| Compound | Space group | Case | experiment | Method | Result |
|---|---|---|---|---|---|
| monoclinic Fr$_{5}$SbTe$_{4}$ | Cm, no. 8 | - | - | r2SCAN+D4 | cell volume per atom 68.4 A^3/atom |
| Zn7AlOF15 | Pmm2 | - | - | r2SCAN+rVV10 | net magnetic moment μ 0.00 μ_B/atom |
| cubic HfTaRu$_{2}$ | Fm$\bar{3}$m, no. 225 | (111) slab | - | r2SCAN meta-GGA | work function φ 3.38 eV |
| orthorhombic Rh$_{8}$CdZn$_{7}$Sb$_{8}$ | Immm, no. 71 | - | - | r2SCAN+rVV10 | density 8.82 g/cm3; formation energy with respect to competing phases 79 meV atom⁻¹; cohesive energy of the solid 3.80 eV/atom; DOS at the Fermi level 0.59 per eV per atom |
| orthorhombic MnAg$_{5}$In$_{2}$ | Pmm2, no. 25 | (001) slab | - | r2SCAN meta-GGA | specific surface energy 0.82 J/m² |
| β-Mg3As2 | P-3m1 | - | - | HSE06 with spin-orbit coupling | offset of the lowest direct bandgap above the fundamental bandgap (HSE06 hybrid functional with spin–orbit interaction) 0.24 eV; HSE06 band gap reduction due to spin-orbit coupling 0.03 eV |
| monoclinic EuMg$_{3}$Mo$_{6}$O$_{16}$ | Pm, no. 6 | - | - | r2SCAN+U | cell volume per atom 11.8 A^3/atom |
| monoclinic TiV$_{2}$O$_{7}$ | C2/c, no. 15 | - | - | HSE06 hybrid DFT | computed E$_{g}$ 3.66 eV |
| rhombohedral Hf$_{2}$Pb$_{2}$C | R$\bar{3}$m, no. 166 | (0001) slab | - | vdW-DF-cx | work function φ 4.81 eV |
| orthorhombic CaAgAsO$_{4}$ | Pnma, no. 62 | - | - | HSE06 hybrid DFT | net magnetic moment μ 0.00 μ_B/atom |
| hexagonal Ba$_{3}$TiSnS$_{7}$ | P6$_{3}$, no. 173 | - | - | r2SCAN+rVV10 | cell volume per atom 28.2 A^3/atom |
| cubic Ru$_{2}$TiGe | Fm$\bar{3}$m, no. 225 | (110) slab | - | r2SCAN meta-GGA | specific surface energy 2.42 J/m² |
| Pt4Bi3Sb5 | Pm | - | - | r2SCAN meta-GGA | density 11.18 g/cm3; formation energy with respect to competing phases 15 meV atom⁻¹; cohesive energy of the solid 3.94 eV/atom; DOS at the Fermi level 0.30 per eV per atom |
| monoclinic La$_{2}$Cu(SeO$_{3}$)$_{4}$ | P2$_{1}$/c, no. 14 | - | - | r2SCAN+U+rVV10 | K$_{0}$ 55 GPa |
| orthorhombic NaMo$_{3}$Se$_{3}$ | Pnma, no. 62 | - | - | r2SCAN+rVV10 | ΔE$_{f}$ -0.72 eV/atom |
| W4Al3B4 | Immm | - | - | r2SCAN meta-GGA | G 162 GPa; E-modulus 401 GPa |
| triclinic SrZnHf$_{2}$O$_{6}$ | P$\bar{1}$, no. 2 | - | - | r2SCAN meta-GGA | net magnetic moment μ 0.00 μ_B/atom |
| cubic Li$_{2}$NiAl | F$\bar{4}$3m, no. 216 | (110) slab, non-spin-polarized | - | r2SCAN meta-GGA | work function φ 3.83 eV |
| rhombohedral BiCoO$_{3}$ | R3c, no. 161 | - | - | r2SCAN meta-GGA | cell volume per atom 11.2 A^3/atom |
| rhombohedral Ga$_{2}$SeS | R3m, no. 160 | - | - | HSE06+D3 | computed E$_{g}$ 2.00 eV |
| Mg7Ni4V4O17 | P-1 | - | - | HSE06 hybrid DFT | maximum on-site magnetic moment 1.70 μB; energy by which FM order is favored over the best competing order -20.1 meV per magnetic atom |
| SiC | Pnma | - | SiC (4H, P63mc): Young's modulus 480 GPa (single crystal, 298 K, p-type layer, doubly-clamped beams, resonant beam frequency); SiC (α, P63mc): shear modulus 178 GPa (ceramic, 298 K, sintered) | r2SCAN meta-GGA | G 186 GPa; E-modulus 435 GPa |
| triclinic Al$_{4}$Ge$_{9}$SiO$_{26}$ | P1, no. 1 | - | - | r2SCAN+rVV10 | cell volume per atom 8.9 A^3/atom |
| triclinic Al$_{2}$Ge$_{5}$O$_{13}$ | P$\bar{1}$, no. 2 | - | - | G₀W₀@r2SCAN (with r2SCAN's spin-orbit coupling added) | computed minimum direct band gap (G0W0+SOC) 5.73 eV |